Computed values

[MACE-MPA-0 (machine-learned potential)] Ta₂LiNaO₆ (R3): volume per atom = 13 Å³ per atom
[DFT-PBE] In₃AlBP₅ (Cm): volume per atom = 22 Å³ per atom
[LDA (VWN)] ZnMnBr₄ (P2/m), 2D sheet, 1L nanosheet: net magnetic moment μ = 0.8 μ_B/atom
[DFT-PBEsol] GaIn₃Sb₄ (R3m): density of states within about 0.4 eV of the Fermi energy = 0.075 states/eV per atom